Computed values

Task: estimate the B3LYP-D4/C-PCM result for the third TS in the oxidation of the Ge-Si linkage of Ge(OH)F2-SiH3 (cluster model of SiGe) by H2O2 in water (3 further explicit waters, etchant at 1 mol/L, multistep oxidation; at this point: Si-O forms, Si-O breaks and 2 H transfers).
Answer: Ge-Si distance (bond to the leaving group) 5.474 Å and magnitude of the imaginary frequency 350 cm-1

Q: What does B3LYP-D4/C-PCM give for the third transition state of the wet etch of SiGe by aqueous F⁻, for cleavage of the Ge-Si bond of the cluster GeH2(SiH3)-SiH3 (6 further explicit waters, etchant at 1 mol/L, direct path with no adduct; at this point: H transfer)?
A: The Ge-Si distance (bond to the leaving group) is 4.150 Å and the magnitude of the imaginary frequency is 988 cm-1.

Task: estimate the B3LYP-D4/C-PCM result for the transition state in the aqueous cleavage of the Ge-Si bond of Ge(SiH3)(OH)2-SiH3 (a cluster model of SiGe) by HF (1 further explicit water, etchant at 1 mol/L, direct path with no adduct; at this point: Ge-F forms, Ge-Si breaks and H transfer).
Answer: Ge-Si distance (bond to the leaving group) 2.770 Å, magnitude of the imaginary frequency 1087 cm-1, Ge-F distance (forming bond) 2.741 Å and angle between the forming bond and the bond to the leaving group 66 degrees

Task: estimate the B3LYP-D4/C-PCM result for the first intermediate in the aqueous oxidation of the Ge-Si bond of Ge(SiH3)2(OH)-SiH3 (a cluster model of SiGe) by H2O2 with HF (3 further explicit waters, etchant at 1 mol/L, its parts already together, multistep oxidation; at this point: with the bond whole).
Answer: Ge-Si distance (bond to the leaving group) 2.400 Å